First-principles data

HSE06 gives the Hf_In-Zn_In associate in cubic In2O3 (charge +1, spin 1/2, on the In site with 6 O at a mean 2.19 Å and the In site with 6 O at a mean 2.19 Å, about C1 symmetry, nucleus: In with 6 O at 2.12 to 2.43 Å, 2.43 Å from the atom with the most spin) (remark: a lower, rearranged state exists) a quadrupole coupling eQVzz/h of ¹¹⁵In of -111 MHz, a field-gradient asymmetry η of 0.45, a net spin on the atom (in its Voronoi cell) of -0.004 electrons, a net s spin on the atom (in its PAW sphere) of -0.007 electrons, a net p spin on the atom (in its PAW sphere) of -0.005 electrons and a net d spin on the atom (in its PAW sphere) of 0.006 electrons.